Formula	Symmetry	Theory	Shear elastic modulus [GPa]	Elastic modulus (E) [GPa]
InGa2AlO6	C2/c	PBEsol	73	192
C4H7AsO2S2	Fdd2, No. 43	r2SCAN+rVV10	9	23
CaAg2GeS4	P-42m	r²SCAN	10	28
KNa2GdBr6	R3, No. 146	r2SCAN+rVV10	7	18